Calculated properties

* step Ru(acac)2(CO)2* → Ru(CH3C(O)CHC(CH2)O)(acac)(CO)2* + H* on the (10-15) face of ruthenium precovered by 5.9 O atoms per nm², 1.69 nm² cell, acac: acetylacetonate: harmonic transition-state theory on RPBE//rev-vdW-DF2 (remark: the layer rearranges into a higher form than its reference, and a lower one may exist; the search may have missed a lower arrangement of the layer; may be too fast, as any rise to the separated fragments isn't counted) log10 of the reactive sticking coefficient at 300 °C, neglecting site blocking by the layer -34.1
* H2O(ads) → OH(ads) + H(ads) on Mo(321) at a N(CH3)2 precoverage of 3.6 nm⁻², slab area 1.11 × 10⁻¹⁴ cm² per cell: harmonic transition-state theory on rev-vdW-DF2 (remark: this method missed its lab check on clean surfaces' barriers; any barrier to entering the layer is left out) log10 of the reactive sticking coefficient at 300 °C, neglecting site blocking by the layer -0.3
* reaction Ir(hfac)(CO)2* → Ir(CO)2* + hfac* on Ir(111) precovered with 11.2 Al per nm², 1.61 nm² cell, hfac: hexafluoroacetylacetonate: harmonic transition-state theory on RPBE//rev-vdW-DF2 (remark: the surface itself rearranges; the search may have missed a lower arrangement of the layer; the saddle is mainly another motion than the bond's breaking; may be too fast, as any rise to the separated fragments isn't counted; further bonds break past the saddle) common logarithm of the reaction probability per molecule striking the surface from the gas at 300 °C 0.0